Computed values

Calculations on a Ti_Nb center in BaNbSbO6 (P-31c, trigonal) (in the growth that favours it most) with r2SCAN with HSE06 band edges yield a formation energy (charge 0, Fermi level at VBM) of 1.29 eV and a formation energy (charge -1, Fermi level at VBM) of 2.96 eV.